DFT results

compound & space group & case & theory & result \\
\hline
tetragonal BaNi₂As₂ & - & +2% [001] uniaxial strain & r2SCAN meta-GGA & DOS at EF 0.747 states/eV per atom \\
rock-salt zirconium(III) nitride & Fm3̄m & - & DFT (PBE) & DOS at EF 0.340 states/eV per atom; mean carrier speed at the Fermi energy 10.12 10⁵ m/s \\
MgAl7 & R-3m & on the lattice of GaAl7 & DFT-LDA & DOS at EF 0.373 states/eV per atom \\
cubic Ta₂MoGa & Fm3̄m & constrained to the Ta₂MoHg lattice & DFT-LDA & DOS at EF 1.498 states/eV per atom \\